Calculated properties

vacuum-separated HfO<sub>2</sub> (001) slab containing 4 cation planes and constructed from the non-centrosymmetric orthorhombic structure (space group Pca2_1), P ∥ c, 2 H<sub>2</sub>O(ads) per face and 1 H⁺ transferred (+ face → − face) per 26 Å² cell | r2SCAN+rVV10 (remark: not checked against measurements; sensitive to the arrangement of H; the k-mesh can miss a band edge) | ionisation energy (polarization's positive face): 6.03 eV | ionisation energy (polarization's negative face): 5.47 eV | electron affinity (polarization's positive face): 1.20 eV | electron affinity (polarization's negative face): 0.64 eV | computed band gap (counting any surface states): 4.83 eV
unsupported 6-cation-layer Hf<sub>0.5</sub>Zr<sub>0.5</sub>O<sub>2</sub> (100) slab cleaved from the monoclinic P21/c phase, ordering: alternating Hf/Zr planes, surface substitution: O → 2 F, substitutions per face per cell: 1, cell area: 27 Å² | HSE06 on r2SCAN+rVV10 geometries (remark: this method missed its lab check; the k-mesh can miss a band edge) | ionisation energy (from the bulk band edge, face with the higher vacuum level): 9.92 eV | ionisation energy (from the bulk band edge, face with the lower vacuum level): 9.79 eV
antipolar o-ZrO<sub>2</sub> (100) film (Pbca, freestanding, 6 cation layers thick), 2 O removed from each face of the 27 Å² slab cell with 2 F added for each one, indexed using cell edges of 10.1, 5.3 and 5.1 Å | r2SCAN+rVV10 (remark: the same calculation in HSE06 missed its lab check; the k-mesh can miss a band edge) | ionisation energy (from the bulk band edge, mean of both faces): 8.09 eV